DFT results

La4SiO8 (Pnma) (temperature: 300 K) was studied in DFT (r2SCAN), where its median mean free path Λ of thermal energy carriers equals 13 nm, its median heat-carrier speed equals 2.3 km/s and its median phonon lifetime (heat-carrying modes) equals 4.9 ps.